Relaxed structures from a DFT study of Ti2AlC (P63/mmc); MAX-phase structure, in shear on (10-10) along [-12-10]

They can include metastable forms, forms that only their symmetry keeps from distorting, and reference structures, such as a clean host or a free molecule. Many lattices were held, and may come from another functional.

The crystal (Ti2AlC), relaxed in r2SCAN with its shear strain held at 1.4% and its other strains free:
{"group": "P2_1/m", "cell": {"a": 3.036, "b": 13.712, "c": 3.055, "beta": 119.39}, "sites": [["Al", "2e", 0.3331, 0.75, 0.671], ["C", "2a", 0, 0, 0], ["Ti", "4f", 0.3333, 0.0835, 0.6662]]}

The crystal (Ti2AlC), relaxed in r2SCAN with its shear strain held at 3.5% and its other strains free:
{"group": "P2_1/m", "cell": {"a": 3.011, "b": 13.711, "c": 3.054, "beta": 118.44}, "sites": [["Al", "2e", 0.3316, 0.75, 0.6769], ["C", "2a", 0, 0, 0], ["Ti", "4f", 0.3337, 0.0835, 0.6657]]}

The crystal (Ti2AlC), relaxed in r2SCAN with its shear strain held at 7% and its other strains free:
{"group": "P2_1/m", "cell": {"a": 2.973, "b": 13.706, "c": 3.051, "beta": 116.8}, "sites": [["Al", "2e", 0.1726, 0.25, 0.8134], ["C", "2d", 0.5, 0, 0.5], ["Ti", "4f", 0.1654, 0.5836, 0.8352]]}

The crystal (Ti2AlC), relaxed in r2SCAN with its shear strain held at 10.5% and its other strains free:
{"group": "P2_1/m", "cell": {"a": 2.941, "b": 13.697, "c": 3.046, "beta": 115.05}, "sites": [["Al", "2e", 0.32, 0.75, 0.6957], ["C", "2a", 0, 0, 0], ["Ti", "4f", 0.3362, 0.0837, 0.6644]]}

The crystal (Ti2AlC), relaxed in r2SCAN with its shear strain held at 14% and its other strains free:
{"group": "P2_1/m", "cell": {"a": 2.915, "b": 13.685, "c": 3.039, "beta": 113.22}, "sites": [["Al", "2e", 0.3091, 0.75, 0.7045], ["C", "2a", 0, 0, 0], ["Ti", "4f", 0.3384, 0.084, 0.664]]}

The crystal (Ti2AlC), relaxed in r2SCAN with its shear strain held at 17.5% and its other strains free:
{"group": "P2_1/m", "cell": {"a": 2.894, "b": 13.666, "c": 3.029, "beta": 111.3}, "sites": [["Al", "2e", 0.2954, 0.75, 0.7149], ["C", "2a", 0, 0, 0], ["Ti", "4f", 0.341, 0.0843, 0.6636]]}

The crystal (Ti2AlC), relaxed in r2SCAN with its shear strain held at 24.5% and its other strains free:
{"group": "P2_1/m", "cell": {"a": 2.861, "b": 13.642, "c": 2.969, "beta": 107.0}, "sites": [["Al", "2e", 0.2145, 0.75, 0.7776], ["C", "2a", 0, 0, 0], ["Ti", "4f", 0.3512, 0.0857, 0.6636]]}

The crystal (Ti2AlC), relaxed in r2SCAN with its shear strain held at 22.75% and its other strains free:
{"group": "P2_1/m", "cell": {"a": 2.868, "b": 13.65, "c": 2.993, "beta": 108.17}, "sites": [["Al", "2e", 0.2491, 0.75, 0.7519], ["C", "2a", 0, 0, 0], ["Ti", "4f", 0.3478, 0.0851, 0.6635]]}

The crystal (Ti2AlC), relaxed in r2SCAN with its shear strain held at 21% and its other strains free:
{"group": "P2_1/m", "cell": {"a": 2.875, "b": 13.657, "c": 3.009, "beta": 109.27}, "sites": [["Al", "2e", 0.2686, 0.75, 0.7358], ["C", "2a", 0, 0, 0], ["Ti", "4f", 0.3452, 0.0848, 0.6637]]}

The crystal (Ti2AlC), relaxed in PBEsol with its shear strain held at 1.4% and its other strains free:
{"group": "P2_1/m", "cell": {"a": 3.02, "b": 13.639, "c": 3.038, "beta": 119.39}, "sites": [["Al", "2e", 0.3331, 0.75, 0.6714], ["C", "2a", 0, 0, 0], ["Ti", "4f", 0.3334, 0.0833, 0.6659]]}

The crystal (Ti2AlC), relaxed in PBEsol with its shear strain held at 3.5% and its other strains free:
{"group": "P2_1/m", "cell": {"a": 2.995, "b": 13.637, "c": 3.037, "beta": 118.44}, "sites": [["Al", "2e", 0.1684, 0.25, 0.8225], ["C", "2d", 0.5, 0, 0.5], ["Ti", "4f", 0.1662, 0.5833, 0.835]]}

The crystal (Ti2AlC), relaxed in PBEsol with its shear strain held at 7% and its other strains free:
{"group": "P2_1/m", "cell": {"a": 2.957, "b": 13.632, "c": 3.035, "beta": 116.8}, "sites": [["Al", "2e", 0.3275, 0.75, 0.688], ["C", "2a", 0, 0, 0], ["Ti", "4f", 0.3346, 0.0834, 0.6634]]}

The crystal (Ti2AlC), relaxed in PBEsol with its shear strain held at 10.5% and its other strains free:
{"group": "P2_1/m", "cell": {"a": 2.925, "b": 13.62, "c": 3.03, "beta": 115.05}, "sites": [["Al", "2e", 0.1798, 0.25, 0.803], ["C", "2d", 0.5, 0, 0.5], ["Ti", "4f", 0.1637, 0.5835, 0.8376]]}

The crystal (Ti2AlC), relaxed in PBEsol with its shear strain held at 14% and its other strains free:
{"group": "P2_1/m", "cell": {"a": 2.899, "b": 13.612, "c": 3.024, "beta": 113.23}, "sites": [["Al", "2e", 0.3095, 0.75, 0.7075], ["C", "2a", 0, 0, 0], ["Ti", "4f", 0.3384, 0.0837, 0.6611]]}

The crystal (Ti2AlC), relaxed in PBEsol with its shear strain held at 17.5% and its other strains free:
{"group": "P2_1/m", "cell": {"a": 2.877, "b": 13.595, "c": 3.009, "beta": 111.28}, "sites": [["Al", "2e", 0.2924, 0.75, 0.7222], ["C", "2a", 0, 0, 0], ["Ti", "4f", 0.3412, 0.084, 0.6599]]}

The crystal (Ti2AlC), relaxed in PBEsol with its shear strain held at 24.5% and its other strains free:
{"group": "P2_1/m", "cell": {"a": 2.842, "b": 13.564, "c": 2.945, "beta": 106.93}, "sites": [["Al", "2e", 0.293, 0.25, 0.7062], ["C", "2d", 0.5, 0, 0.5], ["Ti", "4f", 0.1505, 0.5855, 0.8444]]}

The crystal (Ti2AlC), relaxed in PBEsol with its shear strain held at 22.75% and its other strains free:
{"group": "P2_1/m", "cell": {"a": 2.851, "b": 13.572, "c": 2.968, "beta": 108.09}, "sites": [["Al", "2e", 0.2596, 0.25, 0.7347], ["C", "2d", 0.5, 0, 0.5], ["Ti", "4f", 0.1528, 0.5848, 0.8428]]}

The crystal (Ti2AlC), relaxed in PBEsol with its shear strain held at 21% and its other strains free:
{"group": "P2_1/m", "cell": {"a": 2.859, "b": 13.58, "c": 2.985, "beta": 109.19}, "sites": [["Al", "2e", 0.2385, 0.25, 0.7532], ["C", "2d", 0.5, 0, 0.5], ["Ti", "4f", 0.1551, 0.5845, 0.8417]]}

The crystal (Ti2AlC), relaxed in PBEsol with its shear strain held at 20.02% and its other strains free:
{"group": "P2_1/m", "cell": {"a": 2.863, "b": 13.583, "c": 2.993, "beta": 109.79}, "sites": [["Al", "2e", 0.2281, 0.25, 0.7619], ["C", "2d", 0.5, 0, 0.5], ["Ti", "4f", 0.1562, 0.5843, 0.8411]]}

The crystal (Ti2AlC), relaxed in RPBE with its shear strain held at 1.4% and its other strains free:
{"group": "P2_1/m", "cell": {"a": 3.067, "b": 13.837, "c": 3.085, "beta": 119.39}, "sites": [["Al", "2e", 0.3332, 0.75, 0.6708], ["C", "2a", 0, 0, 0], ["Ti", "4f", 0.3333, 0.0831, 0.6662]]}

The crystal (Ti2AlC), relaxed in RPBE with its shear strain held at 3.5% and its other strains free:
{"group": "P2_1/m", "cell": {"a": 3.041, "b": 13.835, "c": 3.085, "beta": 118.45}, "sites": [["Al", "2e", 0.3319, 0.75, 0.6764], ["C", "2a", 0, 0, 0], ["Ti", "4f", 0.3336, 0.0832, 0.6656]]}

The crystal (Ti2AlC), relaxed in RPBE with its shear strain held at 7% and its other strains free:
{"group": "P2_1/m", "cell": {"a": 3.003, "b": 13.828, "c": 3.082, "beta": 116.8}, "sites": [["Al", "2e", 0.3277, 0.75, 0.1851], ["C", "2c", 0, 0, 0.5], ["Ti", "4f", 0.3346, 0.0832, 0.1645]]}

The crystal (Ti2AlC), relaxed in RPBE with its shear strain held at 10.5% and its other strains free:
{"group": "P2_1/m", "cell": {"a": 2.971, "b": 13.82, "c": 3.078, "beta": 115.06}, "sites": [["Al", "2e", 0.3209, 0.75, 0.6932], ["C", "2a", 0, 0, 0], ["Ti", "4f", 0.3361, 0.0833, 0.6638]]}

The crystal (Ti2AlC), relaxed in RPBE with its shear strain held at 14% and its other strains free:
{"group": "P2_1/m", "cell": {"a": 2.945, "b": 13.81, "c": 3.073, "beta": 113.25}, "sites": [["Al", "2e", 0.3115, 0.75, 0.7025], ["C", "2a", 0, 0, 0], ["Ti", "4f", 0.3383, 0.0835, 0.6635]]}

The crystal (Ti2AlC), relaxed in RPBE with its shear strain held at 17.5% and its other strains free:
{"group": "P2_1/m", "cell": {"a": 2.923, "b": 13.798, "c": 3.063, "beta": 111.34}, "sites": [["Al", "2e", 0.2977, 0.75, 0.7133], ["C", "2a", 0, 0, 0], ["Ti", "4f", 0.3411, 0.0838, 0.6633]]}

The crystal (Ti2AlC), relaxed in RPBE with its shear strain held at 24.5% and its other strains free:
{"group": "P2_1/m", "cell": {"a": 2.891, "b": 13.77, "c": 3.008, "beta": 107.08}, "sites": [["Al", "2e", 0.228, 0.75, 0.7696], ["C", "2a", 0, 0, 0], ["Ti", "4f", 0.3504, 0.0851, 0.6622]]}

The crystal (Ti2AlC), relaxed in RPBE with its shear strain held at 22.75% and its other strains free:
{"group": "P2_1/m", "cell": {"a": 2.898, "b": 13.78, "c": 3.028, "beta": 108.22}, "sites": [["Al", "2e", 0.2563, 0.75, 0.7464], ["C", "2a", 0, 0, 0], ["Ti", "4f", 0.3474, 0.0845, 0.6625]]}

The crystal (Ti2AlC), relaxed in RPBE with its shear strain held at 21% and its other strains free:
{"group": "P2_1/m", "cell": {"a": 2.905, "b": 13.787, "c": 3.042, "beta": 109.3}, "sites": [["Al", "2e", 0.2721, 0.75, 0.7327], ["C", "2a", 0, 0, 0], ["Ti", "4f", 0.3453, 0.0843, 0.6631]]}
